Simulation summary

orthorhombic Mn₂GeO₅ [Pmmn] was studied in r2SCAN+U+rVV10, where its ρ_calc equals 4.58 g/cm^3 and its energy above the convex hull of competing phases equals 158 meV/atom.
orthorhombic calcium scandium iridium boride (CaScIr₄B₄) [F222] was studied in r²SCAN, where its ρ_calc equals 10.43 g/cm^3, its cohesion energy equals 6.66 eV per atom and its N(E_F) equals 0.37 per eV per atom.